Simulation summary

## yttrium oxyorthogermanate [Cmc2₁]
DFT-PBEsol results
formation energy: -2.9 eV per atom

## ScZrAl [P4/nmm]
DFT-PBEsol results
remark: without LO-TO splitting
highest zone-center phonon: 288 cm⁻¹

## Pd₂W [Immm]
DFT-PBEsol results
density of states within about 0.2 eV of the Fermi level: 0.569 states/eV per atom
mean Fermi velocity: 4.956 10⁵ m/s
shear modulus (Hill average): 122.2 GPa
Young's modulus (Hill average): 318.8 GPa
Poisson's ratio (Hill average): 0.304
longitudinal speed of sound in a polycrystal: 5.372 km/s

## ordered Cd₀.₅Hg₀.₂₅Zn₀.₂₅Te₀.₇₅S₀.₂₅ [Pmm2]
hybrid DFT (HSE06) results
volume: 31 Å³ per atom